First-principles data

1. GeSiTa (C2/c): mBEEF (remark: doubtful: it includes the strain energy of another functional's geometry) formation energy from the elements -0.23 eV/atom
2. N3WY (Cmcm): LDA formation energy from the elements -1.31 eV/atom
3. CoIr3Pt8 (C2/m): MACE-MPA-0 (machine-learned potential) formation energy from the elements 0.04 eV/atom
4. Cd2STe3Zn2 (Pmm2): r2SCAN formation energy from the elements -0.60 eV/atom
5. AlCo6In2Sc3 (C2/m): HSE06 formation energy from the elements -0.08 eV/atom
6. Zr3TiTa4Si4 (Amm2): PET-OMAD-S (machine-learned potential) formation energy from the elements -0.71 eV/atom
7. Hf2PtS6 (P-3m1): rVV10 formation energy from the elements -1.28 eV/atom
8. I6Pb2Sn (C2/m): optB86b-vdW (remark: doubtful: it includes the strain energy of another functional's geometry) formation energy from the elements -0.93 eV/atom
9. La2Rh4NiPtB2 (I4/mmm): r2SCAN formation energy from the elements -0.71 eV/atom
10. Sc4ZrO4 (I4/m): LAK (remark: doubtful: it includes the strain energy of another functional's geometry) formation energy from the elements -2.68 eV/atom
11. InGa2AlSb4 (I-42m): TM formation energy from the elements -0.05 eV/atom
12. O12Si2Y5 (C2/m): optB88-vdW (remark: doubtful: it includes the strain energy of another functional's geometry) formation energy from the elements -3.54 eV/atom
13. CGe4Si5 (R3m): OFR2 (remark: doubtful: it includes the strain energy of another functional's geometry) formation energy from the elements 0.21 eV/atom
14. GeNbTi (Pmmn): PET-OMAD-S (machine-learned potential) formation energy from the elements -0.55 eV/atom
15. Be2Cd3STe4 (Imm2): r2SCAN formation energy from the elements -0.57 eV/atom
16. Ca2Rh (Fm-3m): PET-OMAD-S (machine-learned potential) formation energy from the elements -0.19 eV/atom
17. MgHg3S2Te2 (R3m): r²SCAN+SOC (remark: doubtful: it includes the strain energy of another functional's geometry) formation energy from the elements -0.53 eV/atom
18. BiNb4O16Sb3 (P1): N12 (remark: doubtful: the cell isn't fully relaxed) formation energy from the elements -2.13 eV/atom
19. N6TaW5 (P3m1): PET-OMat-S (machine-learned potential) formation energy from the elements -0.25 eV/atom
20. La2O7Ti2 (C2/m): AM05 formation energy from the elements -3.36 eV/atom
21. Ba2Sr2P2O (I4/mmm): PBEsol formation energy from the elements -1.61 eV/atom
22. HfNb3Ta4Ge4 (Amm2): r2SCAN formation energy from the elements -0.45 eV/atom
23. Ca2O4Si (Pbam): SevenNet-0 (machine-learned potential) formation energy from the elements -2.81 eV/atom; vs observed: Ca2O4Si (β (larnite), P21/c): formation enthalpy = -2255 kJ/mol (298.15 K)
24. BaPbW2O6 (Fm-3m): PBEsol formation energy from the elements -2.04 eV/atom
25. Cd5MgTe7Zn (Cm): PET-OMat-S (machine-learned potential) formation energy from the elements -0.52 eV/atom
26. Ni2P (Fm-3m): HSE06 formation energy from the elements -0.48 eV/atom; vs observed: Ni2P (P-62m): formation enthalpy = -44 kcal/mol (298 K)
27. AlSn3Ta4V4 (P2/m): r2SCAN formation energy from the elements 0.02 eV/atom
28. HgPb3SeTe3 (Amm2): r²SCAN+SOC formation energy from the elements -0.36 eV/atom
29. rock-salt BeTe: PET-OMat-S (machine-learned potential) formation energy from the elements 0.13 eV/atom
30. CdIn2O6Si (R-3): r2SCAN formation energy from the elements -1.93 eV/atom
31. HfNiC (P-62m): LDA (remark: doubtful: it includes the strain energy of another functional's geometry) formation energy from the elements -0.42 eV/atom
32. Fe6AlGe (P4/mmm): r2SCAN formation energy from the elements -0.13 eV/atom